{"formula": "cubic ZnCuAl4O8", "sg": "#216", "xc": "r2SCAN", "maximum atom-resolved spin moment [Bohr magnetons]": 0.650}
{"formula": "monoclinic YAl3P2N2", "sg": "#8", "xc": "SCAN", "average electron effective mass [m0]": 0.37}
{"formula": "rhombohedral Mg6P3BrCl2", "sg": "#155", "xc": "GLLB-SC", "average electron effective mass [m0]": 0.36}
{"formula": "CuPt-ordered GaP0.5As0.5", "case": "Cu_i (q = 0) center, 28-atom supercell", "experimental value": "undoped GaP0.5As0.5 (alloy, F-43m): band gap 2.05 eV", "xc": "LDA", "calculated largest gap near E_F [eV]": 0.744, "calculated HOMO-LUMO energy gap ΔE_HL [eV]": 0.000}
{"formula": "2H-WS2", "case": "V_W (q = 0) center, W-rich limit, 24-atom supercell", "xc": "rev-vdW-DF2", "E_form [eV]": 6.21}
{"formula": "monoclinic HfZr2N3", "sg": "#12", "case": "O_N center (site 1 of 2), 16.7% O doping", "xc": "optB88-vdW", "density of states N(E) averaged over approximately E_F ± 0.4 eV [states/eV per atom]": 0.340}
{"formula": "Sn2Ge5Si5", "sg": "P1", "case": "neutral Si-on-Sn antisite (site 2 of 2), 36-atom cell", "xc": "PBEsol", "average nearest-neighbor outward relaxation at the defect site [Å]": -0.173, "maximum change in position of a host atom [Å]": 0.179}
{"formula": "HfZrN", "sg": "Cmmm", "case": "(100) surface, 3.7 Å film", "xc": "PBEsol", "E_surf [J m⁻²]": 2.30}
{"formula": "cubic Ba2ZrSnO6", "sg": "#225", "case": "Sn_Zr (q = 0) center, 40-atom supercell", "xc": "PBE", "average nearest-neighbor outward relaxation at the defect site [Å]": -0.011, "maximum change in position of a host atom [Å]": 0.017}
{"formula": "Ag", "case": "film, in (001) orientation,, film thickness ~12 Å", "xc": "PBE", "density of states N(E) averaged over approximately E_F ± 0.2 eV [states/eV per atom]": 0.252}
{"formula": "TaTiS2Se2", "sg": "C2/m", "case": "sheet, 2 layers", "xc": "PBE+D3(BJ)", "vacuum work function [eV]": 5.10}
{"formula": "beta-AuSe", "sg": "#12", "case": "Sb_Se center, 1/18 substitution", "xc": "PBE+D3", "density of states N(E) averaged over approximately E_F ± 0.4 eV [states/eV per atom]": 0.237}
{"formula": "monoclinic YLu3O3S3", "sg": "#6", "xc": "RPBE", "remark": "doubtful: it includes the strain energy of another functional's geometry", "ΔH_f [eV per atom]": -2.66}
{"formula": "tetragonal CaBGeP(100)", "sg": "#129", "case": "6.0 Å thick layer", "xc": "PBEsol", "remark": "doubtful", "density of states N(E) averaged over approximately E_F ± 0.2 eV [states/eV per atom]": 0.545}
{"formula": "monoclinic Sc3YAl2N6", "sg": "#5", "case": "Mg_Al center (6-fold site), 1/6 substitution", "xc": "r2SCAN", "energy of substitution [eV]": 1.47}
{"formula": "rhombohedral MoSeTe", "sg": "#160", "xc": "PBEsol", "average electron effective mass [m0]": 0.53}
{"formula": "monoclinic ordered Hf0.5Ti0.5N", "sg": "#12", "xc": "PET-OMAD-S (machine-learned potential)", "Hill-averaged shear modulus G_H [GPa]": 150.3, "Young's modulus (Voigt–Reuss–Hill average) [GPa]": 379.1, "ν_VRH": 0.261, "longitudinal sound speed in the polycrystalline material [km s⁻¹]": 6.770, "shear sound speed (polycrystalline) [km s⁻¹]": 3.851, "Debye characteristic temperature from elastic data [K]": 583.6}
{"formula": "hexagonal ordered W0.5Mo0.5SSe", "sg": "#187", "case": "Se_Mo (q = 0) center, 24-atom supercell, elemental reference states", "xc": "LDA", "remark": "doubtful: it includes the strain energy of another functional's geometry", "E_form [eV]": 5.42}
{"formula": "In2NAs", "sg": "R3m", "case": "C substituting for N, under -2% of biaxial strain in the (0001) plane (on the ordered crystal's own axes), 1 in 7", "xc": "r2SCAN", "energy of substitution [eV]": 1.36}
{"formula": "monoclinic NbRuO4", "sg": "#14", "xc": "rSCAN", "net magnetization [μB/atom]": 0.17}
{"formula": "tetragonal ordered In0.75Ga0.25Bi", "sg": "#121", "xc": "r2SCAN+D3(BJ)", "density of states N(E) averaged over approximately E_F ± 0.2 eV [states/eV per atom]": 0.237}
{"formula": "B1 CsI(001)", "case": "11.7 Å thick layer", "xc": "LDA (VWN)", "remark": "doubtful: it includes the strain energy of another functional's geometry", "E_surf [J m⁻²]": 0.11}
{"formula": "rhombohedral HfPbSi4N8", "sg": "#160", "xc": "PET-MAD-S 1.6 (machine-learned potential)", "bulk elastic modulus [GPa]": 171}
{"formula": "cubic SrTiO3", "sg": "Pm-3m", "case": "Bi substituting for Ti, 1 in 8", "xc": "PBEsol+U", "remark": "doubtful", "total spin moment m_s of the cell [Bohr magnetons]": 0.407, "maximum atom-resolved spin moment [Bohr magnetons]": 0.093}